With r2SCAN meta-GGA, we obtain for PtAl2 (space group Fm-3m) (fluorite-type structure, in uniaxial strain normal to (111), lateral lattice held) an in-plane normal stress (along [1-10], at the highest stress, positive in tension) of 12.7 GPa, an in-plane normal stress (perpendicular to [1-10] in the plane, at the highest stress, positive in tension) of 12.7 GPa, a shortest Pt-Al distance (among the unstrained crystal's neighbours, at the highest stress) of 2.65 Å, a longest Pt-Al distance (among the unstrained crystal's neighbours, at the highest stress) of 3.03 Å, a shortest Al-Al distance (among the unstrained crystal's neighbours, at the highest stress) of 3.09 Å and a longest Al-Al distance (among the unstrained crystal's neighbours, at the highest stress) of 3.25 Å. Calculations on Al$_3$Ta (space group I4/mmm, No. 139) (D0_22 structure, biaxial tension in (001) with ε₁₁ = ε₂₂, σ₃₃ = 0 along the plane normal) with r2SCAN meta-GGA yield an in-plane normal stress (along [100], at the highest stress, positive in tension) of 23.3 GPa, an in-plane normal stress (perpendicular to [100] in the plane, at the highest stress, positive in tension) of 23.3 GPa, a shortest Ta-Al distance (among the unstrained crystal's neighbours, at the highest stress) of 2.94 Å, a longest Ta-Al distance (among the unstrained crystal's neighbours, at the highest stress) of 3.09 Å, a shortest Al-Al distance (among the unstrained crystal's neighbours, at the highest stress) of 2.94 Å and a longest Al-Al distance (among the unstrained crystal's neighbours, at the highest stress) of 3.09 Å.